Calculated properties

ZrB2 in No. 191, Bi diffusing by the vacancy mechanism, Zr-site substitutional–vacancy pair, vacancy also on the Zr site | r2SCAN (remark: not checked against measurements; an upper bound; activation energies built on it missed their lab check) | barrier to migration parallel to the (001) plane 5.29 eV | upper limit on the migration energy for diffusion in all three dimensions 8.34 eV | energy of the highest solute–vacancy exchange transition state above the lowest-energy solute–vacancy pair 1.08 eV
diamond cubic Si in No. 227, Cl at an interstitial site, charge 0, spin 1/2, about C2 symmetry, nucleus: Si with 4 Si at 2.34 to 2.36 Å, 5.43 Å from the atom with the most spin, mean of 2 alike | DD-PBE0 on HSE06 geometries (remark: the cell is far too small for this state; sensitive to the k-mesh) | Voronoi spin population of the atom 0.009 electrons
amorphous In-Zn oxide (In:Zn = 2:1), In atom (neighbours O at 2.13, 2.15, 2.19 and 2.20 Å; H at 1.74 Å; nearest metal Zn at 3.15 Å; 1.74 Å from the defect) at an O vacancy holding two H (charge 0; as two H on metals; the missing O was bonded to 1 In and 2 Zn; nearest metals Zn at 2.0 Å, In at 2.1 Å, Zn at 2.3 Å, In at 3.4 Å and In at 3.4 Å) | LAK ΔSCF on r2SCAN geometries (remark: not checked against measurements; a learned potential made the glass) | In 3d BE shift vs. mean In BE of the defect-free film 0.00 eV
alpha-quartz SiO2 in P3221, C on O's site next to interstitial Li, net spin 1 μB at charge +2 and 2 μB at charge +1, in a metastable form at charge +1 | HISS (remark: one charge is never the lowest (negative U); the pair isn't bound at some charges; this method missed its lab check) | ε(2+/+) − Ev 4.48 eV | Ec − ε(2+/+) 4.49 eV
rutile GeO2 in No. 136, Au on the Ge site, most stable configuration of each charge state | HSE06 (remark: not checked against measurements) | ε(0/−) − Ev 2.70 eV | pressure coefficient of ε(0/-1) − EV 13 meV/GPa | pressure dependence of the (0/-1) level depth below EC, d(EC − ET)/dP 39 meV/GPa
O vacancy near the interfaces of Al2O3 over SiO2 on Si(001), 2.2 Å inside a-SiO2, from interface 3, the second interface of SiO2 with Al2O3, site with 1 Al + 1 Si neighbours | HSE06 (remark: one site in one model) | spin-only total magnetic moment of the supercell, charge state +2 0.00 μB | shortest Si-Al distance across the vacancy in charge state +2 4.14 Å
hydroxylated α-Al2O3(0001), with 15.3 bridging OH per nm², band of the symmetric C-H stretch of CH3 bonded to Al (5 modes per cell) at the reacting site after the step O-SiMe3* + Al2Me6 → O-Al2Me5* + SiMe4 (earlier: SiMe3(NMe2) binds at O-H and loses NMe2 as HNMe2), 1.4 nm² cell | PBEsol (remark: the product may have lower forms) | average length of the stretching bonds 1.107 Å
amorphous InGaZnO4 surface with 6.9 OH groups per nm², band of the Ga-O stretch of OH bonded to Ga and Ti (one mode per cell) at the reacting site after the step O-H* + TiCl4 → O-TiCl3* + HCl, A_cell = 1.2 nm² | PBEsol (remark: one small patch, and a learned potential made the glass; the product may have lower forms) | average length of the stretching bonds 1.945 Å
Pd_3 cluster on a 1T-PtSe2 monolayer, minimum-energy piled-up or vertical arrangement | r2SCAN+rVV10 (remark: the heaped form may be barely stable, or a saddle) | minimum Pd–Pd distance within the cluster 2.55 Å | d_min to surface Se 2.33 Å | total Bader charge of the cluster 0.00 e | cluster net spin magnetic moment from Hirshfeld analysis 1.7 μB | cluster–support adhesion energy, E_adh (gas-phase cluster fixed in the adsorbed geometry as reference, positive for binding) 2.75 eV
ordered In0.25Al0.75As in No. 215, Cu on the In site, alloy with ordered site occupancies, growth conditions best suited to forming the defect, μ_Cu − μ_Cu(elemental) = 0 eV, μ_In − μ_In(elemental) = -0.77 eV | r2SCAN with HSE06 band edges (remark: not checked against measurements) | formation energy E_f of the defect with charge +1 for a Fermi level at the top of the valence band 1.43 eV | formation energy E_f of the defect with charge 0 for a Fermi level at the top of the valence band 1.50 eV | formation energy E_f of the defect with charge -2 for a Fermi level at the top of the valence band 3.18 eV
CH2OH adsorbed on Rh(111) precovered with 1.9 (EtCp) per nm², 1.57 nm² cell | rev-vdW-DF2 (remark: this method missed its lab check on clean surfaces) | formation energy referenced to gas-phase CH4, H2O and H2 1.02 eV
clean Si(001)-(2×1) terminated by a layer of P, neutral In atom on Si's site, lateral cell size 2.36 nm² | r2SCAN+rVV10 (remark: this method missed its lab check) | E_seg from layer 9 to layer 2, negative if favourable -1.28 eV | E_seg (9th → 3rd atomic layer, between the dimer rows), negative when favorable -0.86 eV | E(layer 4, between dimer rows) − E(layer 9), negative if favorable -0.58 eV | E_seg (9th → 4th atomic layer, beneath a dimer row), negative when favorable 0.27 eV | energy to move the atom from the ninth to the sixth atomic layer, negative if favourable -0.07 eV
rhombohedral perovskite LaAlO3, Fe on the Al site | r2SCAN | shortest Fe–O separation, defect charge +2 1.86 Å | distance of the Fe atom from the lattice site, charge +2 0.00 Å | shortest Fe–O separation, defect charge -1 2.02 Å | distance of the Fe atom from the lattice site, charge -1 0.00 Å
ScF3(100) (5-fold-coordinated site), ligand transfer F* + BCl3 → Cl* + BFCl2, which hands Cl to a top Sc atom (originally bonded to 5 F; already with 1 Cl in place of as many F), A = 1.62 nm² per surface cell | r2SCAN+rVV10 (remark: not checked against measurements; other bonds change too; the product has a lower form) | overall reaction energy, separated reactants to separated products 0.06 eV | product desorption energy 0.73 eV
decomposition of surface-bound IrF6 to surface-bound IrF5 and F on Ir(111) with 7.8 coadsorbed O atoms per nm², lateral cell area: 1.03 nm² | r2SCAN+rVV10//rev-vdW-DF2 (remark: the same calculation in rev-vdW-DF2 missed its lab check on clean surfaces' barriers) | forward barrier Ea,fwd, referenced to the adsorbed reactant 1.02 eV | apparent activation barrier, referenced to the gas-phase reactant -1.12 eV | ΔEa,app (covered − clean), with gas-phase reference states 1.63 eV
hexagonal La2O3 in P-3m1, Si on La's site, charge 0, spin 1/2, about Cs symmetry, nucleus: La with 7 O at 2.35 to 2.74 Å, 8.64 Å from the atom with the most spin | HSE06 (remark: hardly checked against measurements for such a metal; this charge is never the stable one; probably depends on the cell's size; the orbital term is left out, and may be large; the isotropic part lacks core polarization) | smallest-magnitude principal value of the ¹³⁹La hyperfine tensor 12.0 MHz | ¹³⁹La A-tensor principal component (intermediate in magnitude) 12.5 MHz | principal ¹³⁹La hyperfine coupling of largest magnitude 12.9 MHz
amorphous In-Ga-Zn oxide (In:Ga:Zn = 1:4:1), Ga atom (bonded to 5 O; 2.88 Å from the defect) at interstitial H (charge -1; as a hydroxyl; nearest metals Ga at 2.5 Å, Ga at 2.5 Å, Ga at 2.7 Å, Ga at 2.9 Å and Zn at 2.9 Å) | HSE06 on r2SCAN geometries (remark: such values missed their lab check; a learned potential made the glass; metals trap two of the electrons, and in HSE06 such forms are almost never as stable as charge +1; includes a lasting rearrangement of the glass) | ⁷¹Ga C_Q 15.4 MHz
gas-phase dissociative ionization e⁻ + Mo(NMe2)2 → Mo(NMe2) + NMe2⁺ (rearranged) + 2 e⁻ | r2SCAN-D4//ωB97X-D3(BJ) (remark: not checked against measurements) | 0 K thermochemical threshold energy 9.01 eV
*N2O → *N2 + *O on CH2CHCHCH2*-precovered Ru(0001), 2.0 CH2CHCHCH2* nm⁻², lateral cell area: 1.02 nm² | optB88-vdW//rev-vdW-DF2 (remark: the same calculation in rev-vdW-DF2 missed its lab check on clean surfaces' barriers; the clean surface's value is doubtful) | ΔEa,app (covered − clean), with gas-phase reference states -0.20 eV
tetragonal (P42/nmc) HfO2 with N on 3.12% of the anion sites and H on 3.12% of the anion sites, stress-free, Hf32O60N2H2 cell | PBEsol (remark: not checked against measurements) | pseudocubic short-axis length 5.044 Å | intermediate pseudo-cubic cell parameter 5.045 Å | longest cell edge in the pseudocubic setting 5.157 Å
2H-WS2, W vacancy, total magnetization (μB): 0 for q = 0, 1 for q = -1 | DD-r2SCAN (remark: such values missed their lab check) | emission FWHM at 0 K for hole capture in charge state -1 0.07 eV
gaseous GeH2(NMe2), name: (dimethylamido)dihydridogermanium | binary-encounter-Bethe (BEB) theory on G0W0 levels//ωB97X-D3(BJ) (remark: not checked against measurements) | total electron impact ionisation cross-section at 8 eV 0.0843 Å² | total electron impact ionisation cross-section at 10 eV 0.508 Å² | total electron impact ionisation cross-section at 12 eV 1.11 Å² | total electron impact ionisation cross-section at 15 eV 2.58 Å² | total electron impact ionisation cross-section at 20 eV 5.58 Å² | total electron impact ionisation cross-section at 30 eV 9.75 Å²
AlH(CH3)2* → Al(CH3)2* + H* on Al/Rh-terminated RhAl(110) with 3.0 preadsorbed CH2CHCH2 per nm², lateral cell area: 1.01 nm² | harmonic transition-state theory on RPBE//rev-vdW-DF2 | log₁₀ of the forward rate constant kf (s⁻¹) at 200 °C 11.9 | log₁₀ of the forward rate constant kf (s⁻¹) at 300 °C 12.1 | log₁₀ of the forward rate constant kf (s⁻¹) at 400 °C 12.2 | log10 of the site-normalized backward rate constant in s⁻¹ at unit coverages, 300 °C 10.1 | decadic logarithm of the reactive sticking coefficient at 300 °C in the absence of blocking by the layer 0.0
Al7BN8 in No. 8, Ni at an interstitial site, alloy with ordered site occupancies, growth conditions best suited to forming the defect, μ_Ni − μ_Ni(elemental) = 0 eV | r2SCAN with HSE06 band edges (remark: a lower state may be missing; not checked against measurements) | formation energy E_f of the defect with charge +2 for a Fermi level at the top of the valence band -0.57 eV | formation energy E_f of the defect with charge +1 for a Fermi level at the top of the valence band 0.05 eV | formation energy E_f of the defect with charge 0 for a Fermi level at the top of the valence band 2.26 eV | formation energy E_f of the defect with charge -1 for a Fermi level at the top of the valence band 7.12 eV | formation energy E_f of the defect with charge -2 for a Fermi level at the top of the valence band 11.99 eV | formation energy E_f of the defect with charge -3 for a Fermi level at the top of the valence band 17.48 eV
layered hexagonal (held flat) ZnO with Na on 8.33% of the cation sites and Sc on 8.33% of the cation sites, stress-free, one quasi-random Zn40Na4Sc4O48 cell | r2SCAN+rVV10 (remark: not checked against measurements) | cell parameter a 3.461 Å | lattice constant c 4.443 Å
Be-Hf co-doped h-BN-like AlN (25% Be, 25% Hf of cation sites), constrained to be planar, zero stress, one Al24Be12Hf12N48 special quasirandom structure (SQS) | HSE06 on r2SCAN+rVV10 geometries (remark: not checked against measurements) | VBO vs. wurtzite phase, anion-site alignment 1.52 eV | LUMO level relative to the wurtzite phase's LUMO, aligned at the anions -0.36 eV
pristine MgO(100), reacted XeF2 (split into Xe (with no bond to the surface) and 2 × F (on Mg)), adsorbed at an areal density of 0.71/nm² | r2SCAN on r2SCAN+rVV10 geometries (remark: other products may be lower) | adsorption-induced vacuum level shift ΔE_vac (relative to the surface without adsorbate) 0.49 eV
a single Bi adatom on monolayer WSe2 | HSE06+D3(BJ)//r2SCAN+rVV10 (remark: the same calculation in r2SCAN+rVV10 missed its lab check on metal adatoms) | energy of adsorption from the free atom (negative for stable adsorption) -0.554 eV
gas-phase oxidative addition Ru(Me-amd)2(CO) + N2H4 → Ru(Me-amd)2(NH2)2(CO), Me-amd: N,N'-dimethylacetamidinate | PBE0-D3(BJ)//ωB97X-D3(BJ) (remark: the same calculation in ωB97M-V missed its lab check on activation energies; spin-contaminated) | activation enthalpy at 298 K relative to the separated reactants on the singlet surface 152.9 kJ mol⁻¹
interstitial H near the interface of SiO2 on relaxed Si0.5Ge0.5(001), 1.0 Å inward from interface 2 in amorphous SiO2, bonded to 1 Ge + 1 Si at q = +1 and to 1 Si at q = -1 | HSE06 (remark: one site in one model) | spin-only total magnetic moment of the supercell, charge state +1 0.00 μB | shortest bond distance from the H atom, to a neighbouring Si, charge state +1 1.528 Å | q_IAO(H), charge state +1 -0.15 e
inward fluorine diffusion at ZrSi2(021) (Si-terminated), axes c < a < b, the most weakly bound atom of an adsorbed layer of 4.9 F atoms/nm² (3 per cell), with the others left on the surface, from its most stable site up to 2.58 Å deep to that 2.58 to 5.16 Å deep | r2SCAN+rVV10 on rescaled rev-vdW-DF2 geometries (remark: not checked against measurements; metastable, as a structure with another adatom moved lies lower; the saddle leads to a state with another adatom moved; not the effective barrier, as the route passes a lower minimum that would trap the atom) | energy of the saddle point relative to the starting site, without zero-point energy 0.56 eV
amorphous In-Ga-Zn-O (In:Ga:Zn = 3:2:1), O atom (neighbours Ga at 1.88 Å (which has 4 O), Ga at 1.95 Å (3 O), Zn at 2.01 Å (5 O), In at 2.32 Å (5 O); 2.52 Å from the defect) at an O vacancy (charge 0; the missing O was bonded to 2 In, 1 Ga and 1 Zn; nearest metals Zn at 1.5 Å, Ga at 1.7 Å, In at 2.2 Å, In at 2.7 Å and In at 3.2 Å), spectrum broadened by 1 eV, photon energies calibrated using the experimental ZnO peak | LAK with a full core hole on r2SCAN geometries (remark: not checked against measurements; a learned potential made the glass) | O K-edge XAS peak cross-section (1st of 2 peaks) 1.15 Mb | oxygen K-edge photoabsorption cross section at peak 2 of 2 0.65 Mb